Calculated properties

## bond-breaking step SiH₄* → SiH₃* + H* on fluorine-precovered iridium (211), 14.6 F nm⁻², in-plane cell area 1.09 nm²
harmonic transition-state theory on RPBE//rev-vdW-DF2 results
remark: the layer rearranges into a lower form than its reference; it may split as it lands; the layer has a lower arrangement that the search missed; counts from the reactant's rearranged layer; the top may be too high, as its layer is in a higher form than the reactant's; the barrier may be too low, as DFT didn't follow the whole path; the reactant is unbound in this method, so this means little
log10 of the forward rate coefficient in s⁻¹ at 200 °C: -3.8
log10 of the forward rate coefficient in s⁻¹ at 300 °C: -0.9
log10 of the forward rate coefficient in s⁻¹ at 400 °C: 1.1

## regular Si-O bond near the SiO₂/Si(001) interface, 0.5 Å into the Si from interface 1, total charge 0, reaction: Si-O + H2 → Si-H + H-O
r2SCAN meta-GGA results
remark: one path at one site in one model; not checked against measurements
ΔEIS vs. neutral site + H₂(g): 0.11 eV
ΔETS vs. neutral site + H₂(g): 2.21 eV
final-state energy relative to the isolated neutral site and gas-phase H₂: 1.12 eV